DFT results

r2SCAN predicts that Ho₃Ru₂Ge₃ (Cmcm, no. 63) has a Bader volume averaged over Ho sites of 16.8 Å^3, a Bader volume averaged over Ru sites of 21.6 Å^3 and a Bader volume averaged over Ge sites of 21.3 Å^3.
r2SCAN+rVV10 gives ordered Ba₀.₅Sr₀.₅InCl₃ (R3, no. 146) a Bader volume averaged over Ba sites of 28.1 Å^3, a Bader volume averaged over Sr sites of 19.8 Å^3, a Bader volume averaged over In sites of 32.0 Å^3 and a Bader volume averaged over Cl sites of 33.1 Å^3.
r2SCAN+rVV10 predicts that CsAgAsSe₃ (C2/m, no. 12) has a Bader volume averaged over Cs sites of 36.0 Å^3, a Bader volume averaged over Ag sites of 25.9 Å^3, a Bader volume averaged over As sites of 18.7 Å^3 and a Bader volume averaged over Se sites of 33.7 Å^3.
r2SCAN+rVV10 gives C₃H₆Cl₄N₃O₂P₃ (Cmc2₁, no. 36) a Bader volume averaged over C sites of 8.2 Å^3, a Bader volume averaged over H sites of 6.4 Å^3, a Bader volume averaged over P sites of 4.2 Å^3, a Bader volume averaged over O sites of 14.3 Å^3, a Bader volume averaged over N sites of 19.2 Å^3 and a Bader volume averaged over Cl sites of 31.8 Å^3.
r2SCAN gives o-Fe₇C₃ (Pnma, no. 62) a Bader volume averaged over Fe sites of 9.3 Å^3 and a Bader volume averaged over C sites of 8.7 Å^3.
r2SCAN predicts that TiMo2Sn (Ama2) has a Bader volume averaged over Ti sites of 10.6 Å^3, a Bader volume averaged over Mo sites of 18.0 Å^3 and a Bader volume averaged over Sn sites of 20.2 Å^3.
r2SCAN+rVV10 predicts that C₁₄H₂₀ClIrN₂S (P1̄, no. 2) has a Bader volume averaged over N sites of 14.6 Å^3, a Bader volume averaged over H sites of 6.4 Å^3, a Bader volume averaged over Ir sites of 19.0 Å^3, a Bader volume averaged over C sites of 8.6 Å^3, a Bader volume averaged over S sites of 24.2 Å^3 and a Bader volume averaged over Cl sites of 30.4 Å^3.
r2SCAN predicts that Cu₃Se₂S (Cc, no. 9) has a Bader volume averaged over Cu sites of 13.6 Å^3, a Bader volume averaged over Se sites of 25.8 Å^3 and a Bader volume averaged over S sites of 22.5 Å^3.
r2SCAN+rVV10 gives K₂SrCdSb₂ (Pmc2₁, no. 26) a Bader volume averaged over K sites of 23.5 Å^3, a Bader volume averaged over Sr sites of 21.5 Å^3, a Bader volume averaged over Cd sites of 26.9 Å^3 and a Bader volume averaged over Sb sites of 51.7 Å^3.
r2SCAN predicts that Mg₃Rh₂IrSn₃ (P6̄2m, no. 189) has a Bader volume averaged over Mg sites of 5.5 Å^3, a Bader volume averaged over Rh sites of 22.9 Å^3, a Bader volume averaged over Ir sites of 28.9 Å^3 and a Bader volume averaged over Sn sites of 22.4 Å^3.
r2SCAN+rVV10 predicts that Y₅AgSe₈ (F4̄3m, no. 216) has a Bader volume averaged over Ag sites of 25.0 Å^3, a Bader volume averaged over Y sites of 15.9 Å^3 and a Bader volume averaged over Se sites of 37.7 Å^3.
r2SCAN predicts that Au₃Ge₂Sb₂ (P1̄, no. 2) has a Bader volume averaged over Au sites of 22.9 Å^3, a Bader volume averaged over Ge sites of 17.1 Å^3 and a Bader volume averaged over Sb sites of 24.4 Å^3.